Calculated properties

Crystal	Space group	Case	Method	Remark	Result	experiment
hexagonal gallium(III) selenide	No. 169	+1% biaxial strain in the (10-10) plane	SG4	-	calculated direct band gap 0.917 eV	unstrained Ga2Se3 (α, sphalerite, F-43m): smallest direct gap = 2.1 eV
Cd7BeS6Se2	P3m1	+2% biaxial strain in the (11-20) plane	DFT (PBEsol)	-	electron effective mass m* 0.12 m_0	-
orthorhombic SbVO4	No. 36	on the lattice of SbNbO4	r2SCAN meta-GGA	-	calculated direct band gap 2.197 eV	-
ruthenium	-	-	MS2	-	DOS within ~0.2 eV of EF 0.781 states/eV per atom; total energy with respect to the face-centered cubic phase -113.1 meV per atom	-
CaCuAsF	P4/nmm	-1% uniaxial strain along [100]	MS1	-	DOS within ~0.2 eV of EF 0.283 states/eV per atom	-
CoFe3PdNi3	Imm2	-	SevenNet-l3i5 (machine-learned potential)	-	Voigt–Reuss–Hill shear modulus 54.23 GPa; aggregate Young's modulus Y (VRH) 147.2 GPa; Poisson's ratio (Voigt–Reuss–Hill average) 0.357; isotropic aggregate VP 5.259 km s⁻¹; transverse elastic wave velocity in the polycrystal 2.477 km s⁻¹; ΘD (elastic) 363.0 K	-
tetragonal NaCaIrH6	No. 129	+0.8% biaxial strain in the (001) plane	HSE06 hybrid DFT	-	calculated direct band gap 4.789 eV; energy relative to the unstrained structure 0.290 meV per atom; average in-plane normal stress (+ tensile, − compressive) 0.739 GPa	-
cubic RhNi7	No. 225	-	DFT (PBEsol)	-	formation energy from the elements 0.0 eV atom⁻¹	-
cubic uranium arsenide	No. 221	-	HSE03	-	calculated energy gap 0.0 eV	UAs (Fm-3m): band gap = 0 eV (a metal, no gap)
Ta2CrSi2C5	P3m1	-	DFT (PBEsol)	doubtful	mean atomic volume 12 Å³/atom	-
orthorhombic YLuAu6	No. 25	-	DFT (PBEsol)	-	DOS within ~0.2 eV of EF 0.327 states/eV per atom	-
monoclinic Sc3Au2Al4	No. 12	-	SevenNet-0 (machine-learned potential)	-	compression modulus 81 GPa	-